Calculated properties

## CrAu6In (P4/mmm), Fe substituting for Cr, 1 in 4
r²SCAN results
remark: not the ground state; doubtful: the run may have ended in a false, metastable or unconverged electronic or spin state
N(E) within ~0.4 eV of E_F: 0.392 states/eV per atom
degree of spin polarisation around E_F: -4.10 %

## Hf2AlB6 (P6/mmm), (10-10) surface, 13.9 Å film
PBEsol results
work function: 4.37 eV

## SrAu4As2 (P42/mnm), neutral As vacancy, 28-atom cell
GAM results
N(E) within ~0.4 eV of E_F: 0.296 states/eV per atom

## Rh, (0001) film, about 13 Å thick, with Ni for the outermost Rh
r²SCAN results
N(E) within ~0.2 eV of E_F: 1.258 states/eV per atom
degree of spin polarisation around E_F: -11.06 %
largest local magnetic moment (spin contribution): 1.030 μ_B

## TaIr₅Al₄ (P4/mmm, #123)
HSE06 results
N(E) within ~0.4 eV of E_F: 0.152 states/eV per atom

## Mg3CdSe4 (P-43m), neutral Cd vacancy, 32-atom cell, from the pure elements
HSE06 results
remark: doubtful: it includes the strain energy of another functional's geometry
E_form: 4.74 eV

## MgPb₅S₂Se₄ (P1̄, #2), neutral Se on the Pb site (next to 2 S and 4 Se), vs. pure elements, 36 atoms/cell
HSE06 results
remark: doubtful: it includes the strain energy of another functional's geometry
E_form: 2.22 eV

## Sr3Bi2Se6 (R-3m), neutral Sr-on-Bi antisite, 33-atom cell, from the pure elements
rMS-RPBEl results
remark: doubtful: it includes the strain energy of another functional's geometry
E_form: -2.60 eV

## LaYPS (R3m, #160)
HSE06 results
N(E) within ~0.4 eV of E_F: 0.271 states/eV per atom

## Pt₄Mg₅Ga (C2/m, #12)
PBEsol results
volume: 17.9 Å^3/atom

## Sc₅C (R3̄m, #166)
PBEsol results
frequency of the lowest Γ-point optical mode (negative values denote imaginary frequencies): 45.67 cm^-1

## NbRu₂Al (Fm3̄m, #225), Cd-for-Al substitution, 1 in every 8 substituted
rVV10 results
N(E) within ~0.4 eV of E_F: 0.272 states/eV per atom

## Co₂Pd₃Ni (P3m1, #156)
r²SCAN results
net spin moment: 0.90 μ_B/atom

## Ti₈ZnSb₂ (P1̄, #2), neutral Ti vacancy defect (site 3 of 4), simulation box of 33 atoms
optB88-vdW results
remark: doubtful: the average over energy may be far from the value at the Fermi level itself, and can even change the other way
N(E) within ~0.4 eV of E_F: 1.200 states/eV per atom

## Ba₂ZnO₃ (C2/c, #15), Au-for-Zn substitution, 1 in every 4 substituted
r²SCAN results
net spin magnetic moment per cell: 1 μ_B
largest local magnetic moment (spin contribution): 0.364 μ_B

## NiAs-type AlP, Sn-for-Al substitution, 1 in every 36 substituted
r2SCAN+D3(BJ) results
N(E) within ~0.4 eV of E_F: 0.145 states/eV per atom